Calculated properties

Fe5Mn3 in #25
functional: PBEsol+DMFT
calculated band gap E_g: 0.0 eV

LaNNiSi(100) surface in #129, t_film = 5.7 Å
functional: PBEsol+DMFT
calculated band gap E_g: 0.0 eV

AgBa6Mg5(010) surface in #65, t_film = 9.0 Å
functional: GGA-PBEsol
calculated band gap E_g: 0.0 eV

Ca3Cu4Ga4 in I-43m, (100) surface, 11.2 Å film
functional: HSE
calculated band gap E_g: 0.0 eV

As3BrHg2(100) surface in #15, t_film = 8.0 Å
functional: r²SCAN
calculated band gap E_g: 1.7 eV

WTiSiGe3 in C2, (100) surface, 6.3 Å film
functional: HSE
calculated band gap E_g: 0.0 eV

GaInLa6Mn2S14 in #143
functional: B1WC
remark: not the ground state
calculated band gap E_g: 2.6 eV

In2NNi6(111) surface in #225, t_film = 13.0 Å
functional: LDA
calculated band gap E_g: 0.0 eV

Nb2Pd2Pt in #63
functional: GGA-PBEsol
calculated band gap E_g: 0.0 eV

Ru2RhNi2Al5 in P4mm
functional: vdW-DF-C09
calculated band gap E_g: 0.0 eV

BaGa2Ni3(001) surface in #2, t_film = 13.9 Å
functional: HSE
calculated band gap E_g: 0.0 eV

IrRhCoCu in P3m1, (11-20) surface, 6.6 Å film
functional: optB88-vdW
calculated band gap E_g: 0.0 eV